Calculated properties

hexagonal-diamond Ge in P6_3/mmc, no. 194, (10-10) surface plane, H-terminated 13.9 Å slab
functional: hybrid DFT (HSE06)
electron affinity (EA): 3.4 eV

orthorhombic W3V in Cmmm, no. 65, (010) surface plane, 8.9 Å thick film
functional: DFT (r2SCAN)
E_surf: 3.4 J m-2